Compound & System & Theory & Remark & Result \\
\hline
2×1-reconstructed Si(001), otherwise H-terminated & reaction SiHCl3(g) → SiCl3* + H* (dissociative adsorption) at the two atoms of one dimer (bare Si and bare Si), A = 2.36 nm² per surface cell & HSE06-D3(BJ)//r2SCAN+rVV10 with a ωB97M-V cluster correction & not checked against measurements & ΔE$_{ads}$ before reaction (negative if bound) -0.50 eV; energy of reaction, from isolated reactants to product -2.68 eV \\
OH-terminated α-cristobalite SiO$_2$(101), 4.9 single SiOH/nm² & reaction O-H* + Hf(MeCp)2Me(OMe) → O-Hf(MeCp)Me(OMe)* + MeCpH (first ligand exchange), A = 1.63 nm² per surface cell & rev-vdW-DF2//r2SCAN+rVV10 & not checked against measurements & ΔE$_{ads}$ before reaction (negative if bound) -1.04 eV; reaction energy with both reactants and products at infinite separation -0.57 eV; reaction energy ΔE, separated reactants → separated products, at the most favorable site found -0.91 eV; energy change from separated reactants to products still adsorbed on the surface -0.63 eV; E$_{des}$ (product) 0.06 eV \\